Computed values

CsZnAlTe3 (space group P2221), (100) surface by HSE06, as a correction to r²SCAN+rVV10 → HSE06 ionization potential 4.76 eV, HSE06 electron affinity of the most stable surface 2.54 eV
Tl₂ZnCl₄ (space group No. 62) by r²SCAN+rVV10 → formation energy -1.33 eV per atom
Sc6AsTe7I7 (space group P321) by r²SCAN+D4 → volume 35.7 Å³/atom
La7Ni8ScO16(O2)8 (space group P1) by r²SCAN+U → volume 12.7 Å³/atom
SiC (space group No. 26) by r²SCAN → crystal density 3.20 g/cm³, E_compound − E_competing phases 29 meV atom⁻¹, E_coh 6.41 eV per atom [measured: SiC (phase not stated): density = 3.211 g/cm³ (black abrasive grain, 98.7% SiC), cohesive energy = 1180 kJ/mol]
V₂O₅ (space group No. 12) by r²SCAN+D4 → crystal density 3.54 g/cm³, E_compound − E_competing phases 50 meV atom⁻¹ [measured: V2O5 (shcherbinaite, Pmmn): density = 3.36 g/cm³ (synthetic)]
RuGaAl (space group I4mm), (105) surface by r²SCAN → γ_surf 1.83 J/m2
Bi₂Ge₃Te₆ (space group No. 12) by r²SCAN+D4 → calculated band gap 0.59 eV [measured: Bi2Ge3Te6 (R-3m): band gap = 0.24 eV (0 K)]
Gd₃GaO₆ (space group No. 36) by r²SCAN → formation energy -3.35 eV per atom
CsSi (space group No. 137) by HSE06 → calculated smallest valence-to-conduction band separation at the same k-point 2.34 eV, calculated Eg^SOC 2.20 eV
Ni₂SnSe₃ (space group No. 4) by r²SCAN → calculated band gap 0.00 eV
YZrRe3Os (space group P63mc), (11-23) surface by r²SCAN → γ_surf 2.77 J/m2
Co2Ga4O9 (space group C2/m) by r²SCAN+U → calculated smallest valence-to-conduction band separation at the same k-point 2.38 eV
Rb₁₂SiTe₃F₁₀ (space group No. 229), (1 1 0)-oriented surface by r²SCAN → VBM depth below vacuum (semi-local functional) 2.42 eV, electron affinity Eea calculated with a semilocal XC functional -0.48 eV
K₂(SH)(SeH) (space group No. 6) by HSE06 → calculated smallest valence-to-conduction band separation at the same k-point 4.11 eV, calculated Eg^SOC 4.02 eV
CdIn₃₂Sn₈S₃₁ (space group No. 1) by r²SCAN → crystal density 4.83 g/cm³, E_compound − E_competing phases 18 meV atom⁻¹, E_coh 3.34 eV per atom
Be4HfN4 (space group R3m) by HSE06 → calculated smallest valence-to-conduction band separation at the same k-point 3.50 eV, calculated Eg^SOC 2.65 eV
CrNbO₄ (space group No. 109), elements: metals by HSE06 → minimum anti-site pair energy 0.16 eV
Zn24Se6S17 (space group I-4m2), (001) surface by r²SCAN → ionization potential 4.70 eV
AgTaO₃ (space group No. 167), (101̄4)-oriented surface by r²SCAN+rVV10 → γ_surf 1.28 J/m2
AgV₂O₆ (space group No. 2), (0 1 0)-oriented surface by r²SCAN+U+rVV10 → γ_surf 0.33 J/m2
Zr₂O (space group No. 164), (011̄1)-oriented surface by r²SCAN → WF 3.30 eV
Cu₇HfMo₃O₁₆(CO₄) (space group No. 1) by HSE06 → formation energy -1.42 eV per atom
M'-LuTaO₄ by r²SCAN → crystal density 9.77 g/cm³, E_compound − E_competing phases -64 meV atom⁻¹, E_coh 7.47 eV per atom [measured: LuTaO4 (phase not stated): density = 9.75 g/cm³]